Computed values

r2SCAN meta-GGA gives arsenic at the oxygen position (AsO) (next to 1 Mo) in copper molybdate-III [P-1] (1 in 16) (remark: not the ground state; doubtful: two programs disagree under PBEsol) a total spin magnetic moment of the cell of 1 μ_B and a highest spin moment of any atom of 0.319 μ_B. BEEF-vdW predicts that a neutral interstitial hydrogen atom (H(i)) in CaMnOS [Cmc2_1] (32-atom cell) (remark: not the ground state) has a total spin magnetic moment of the cell of 39 μ_B and a highest spin moment of any atom of 4.319 μ_B. DFT-LDA gives a neutral Zn-on-Te antisite in Zn4Se3Te [Amm2] (32-atom cell) (remark: doubtful: the moment doesn't fit the electron count, so bands are partly filled on this k-mesh) a total spin magnetic moment of the cell of 1.478 μ_B and a highest spin moment of any atom of 0.431 μ_B. HSE06 hybrid DFT predicts that chlorine at the selenium position (ClSe) in CdInAlSe4 [I-4] (1 in 20) (remark: doubtful) has a total spin magnetic moment of the cell of 1 μ_B. r2SCAN meta-GGA gives vanadium at the zinc position in wurtzite-stannite copper zinc germanium sulfide [Pmn2_1] (1 in 4) a total spin magnetic moment of the cell of 3 μ_B and a highest spin moment of any atom of 2.374 μ_B. r2SCAN meta-GGA gives antimony at the lead position (SbPb) in Pb2Ti3O8 [P-1] (1 in 4) a total spin magnetic moment of the cell of 1 μ_B and a highest spin moment of any atom of 0.317 μ_B. r²SCAN+D3(BJ) gives a neutral Na vacancy (site 2 of 2) in Na3BrI2 [Immm] (30-atom cell) (remark: doubtful) a total spin magnetic moment of the cell of 0.500 μ_B and a highest spin moment of any atom of 0.075 μ_B. r2SCAN meta-GGA gives a neutral missing lanthanum atom (VLa) in LaAlGeO5 [C2/c] (32-atom cell) a total spin magnetic moment of the cell of 3 μ_B and a highest spin moment of any atom of 0.724 μ_B. PBEsol+SOC predicts that iron at the silicon position (FeSi) (site 2 of 2) in kyanite (Al2SiO5) [P-1] (1 in 4) has a total spin magnetic moment of the cell of 3.998 μ_B, a highest spin moment of any atom of 3.064 μ_B and a largest absolute orbital contribution to an atom's magnetic moment of 0.005 μ_B. r²SCAN+rVV10 predicts that a neutral missing barium atom (VBa) in Ba2LaNbO6 [P2_1/c] (40-atom cell) (remark: doubtful) has a total spin magnetic moment of the cell of 2 μ_B. DFT (PBEsol) predicts that Bi substituting for Ag in delafossite AgInO2 [R-3m] (1 in 7) (remark: doubtful: the moment doesn't fit the electron count, so bands are partly filled on this k-mesh) has a total spin magnetic moment of the cell of 1.397 μ_B and a highest spin moment of any atom of 0.171 μ_B. r2SCAN meta-GGA gives carbon at the oxygen position (CO) in low cristobalite (silica) (6.25% C) a total spin magnetic moment of the cell of 2 μ_B and a highest spin moment of any atom of 1.048 μ_B. r²SCAN+rVV10 gives a neutral missing fluorine atom (VF) (site 1 of 3) in RbBeF3 [P2_12_12_1] (40-atom cell) a total spin magnetic moment of the cell of 1 μ_B and a highest spin moment of any atom of 0.051 μ_B. DFT (PBEsol) predicts that a neutral interstitial helium atom (He(i)) in CuFeBr2I2 [C2] (30-atom cell) (remark: not the ground state) has a total spin magnetic moment of the cell of 24.99 μ_B and a highest spin moment of any atom of 3.513 μ_B. r2SCAN meta-GGA gives a neutral Nb vacancy in AlHfNbO6 [P42nm] (36-atom cell) a total spin magnetic moment of the cell of 5 μ_B and a highest spin moment of any atom of 1.071 μ_B. DFT (PBEsol) gives a neutral missing arsenic atom (VAs) in ordered Ga0.25Al0.75P0.75As0.25 [Pm] (32-atom cell) (remark: doubtful) a total spin magnetic moment of the cell of 0.385 μ_B and a highest spin moment of any atom of 0.055 μ_B. optB88-vdW predicts that sulfur at the bromine position (SBr) (site 3 of 3) in Sc2H2ClBr3 [P3m1] (1 in 12) (remark: doubtful: the moment doesn't fit the electron count, so bands are partly filled on this k-mesh) has a total spin magnetic moment of the cell of 0.556 μ_B and a highest spin moment of any atom of 0.195 μ_B. DFT (PBEsol) gives a neutral interstitial copper atom (Cu(i)) in ordered CdS0.2Te0.8 [Cm] (30-atom cell) (remark: doubtful: the moment doesn't fit the electron count, so bands are partly filled on this k-mesh) a total spin magnetic moment of the cell of 0.631 μ_B and a highest spin moment of any atom of 0.043 μ_B. r2SCAN meta-GGA gives Lu substituting for Hf in HfV2O7 [Pa-3] (1 in 4) a total spin magnetic moment of the cell of 1 μ_B and a highest spin moment of any atom of 0.062 μ_B. r2SCAN meta-GGA gives P substituting for O (site 1 of 3) in Sr2SnO4 [P42/ncm] (1 in 16) a total spin magnetic moment of the cell of 1 μ_B and a highest spin moment of any atom of 0.503 μ_B. r2SCAN meta-GGA predicts that tin at the bismuth position (SnBi) in SrAgBiSe3 [P2_1/m] (1 in 4) has a total spin magnetic moment of the cell of 0.926 μ_B and a highest spin moment of any atom of 0.178 μ_B. PBEsol+SOC gives phosphorus at the oxygen position (PO) in Ba2SrSeO6 [Fm-3m] (1 in 24) a total spin magnetic moment of the cell of 1 μ_B, a highest spin moment of any atom of 0.286 μ_B and a largest absolute orbital contribution to an atom's magnetic moment of 0.017 μ_B. r2SCAN meta-GGA gives gold at the silicon position (AuSi) in zinc silicate phase II (1 in 4) a total spin magnetic moment of the cell of 1 μ_B and a highest spin moment of any atom of 0.290 μ_B. r2SCAN meta-GGA predicts that Ru substituting for Sn in stannite Cu2CdSnSe4 [I-42m] (1 in 4) has a total spin magnetic moment of the cell of 0.001 μ_B and a highest spin moment of any atom of 0.000 μ_B. r2SCAN meta-GGA predicts that neutral antisite manganese on the platinum sublattice (MnPt) in Nb2Mn3Pt [R-3m] (24-atom cell) (remark: doubtful) has a total spin magnetic moment of the cell of 22.75 μ_B. r2SCAN meta-GGA gives a neutral missing oxygen atom (VO) (site 4 of 4) in Sr4RuFe3O12 [P4/mmm] (40-atom cell) (remark: doubtful) a total spin magnetic moment of the cell of 30.36 μ_B. r²SCAN+D3(BJ) predicts that ruthenium at the tin position (RuSn) in tin disulfide (SnS2) [I4_1/amd] (1 in 8) has a total spin magnetic moment of the cell of 2 μ_B and a highest spin moment of any atom of 1.258 μ_B. DFT (PBEsol) gives a neutral missing aluminum atom (VAl) (site 2 of 4) in In2Al4P5Sb [Cm] (36-atom cell) (remark: doubtful: the moment doesn't fit the electron count, so bands are partly filled on this k-mesh) a total spin magnetic moment of the cell of 0.776 μ_B and a highest spin moment of any atom of 0.177 μ_B. r²SCAN+rVV10 gives a neutral As vacancy (site 3 of 6) in In4Al3As6Sb [Cm] (42-atom cell) (remark: doubtful: the moment doesn't fit the electron count, so bands are partly filled on this k-mesh) a total spin magnetic moment of the cell of 0.874 μ_B and a highest spin moment of any atom of 0.095 μ_B. DFT (PBEsol) gives carbon at the nitrogen position (CN) in LaHfNO2 [I2_12_12_1] (1 in 6) (remark: doubtful: the moment doesn't fit the electron count, so bands are partly filled on this k-mesh) a total spin magnetic moment of the cell of 0.625 μ_B and a highest spin moment of any atom of 0.275 μ_B. r2SCAN meta-GGA predicts that V substituting for Mo in CaMo2O4 [Imma] (1 in 8) has a total spin magnetic moment of the cell of 1 μ_B and a highest spin moment of any atom of 1.665 μ_B. PBEsol+SOC predicts that yttrium at the calcium position (YCa) in calcium tungstate (CaWO4) [I4_1/a] (25% Y) has a total spin magnetic moment of the cell of 0.965 μ_B, a highest spin moment of any atom of 0.278 μ_B and a largest absolute orbital contribution to an atom's magnetic moment of 0.005 μ_B.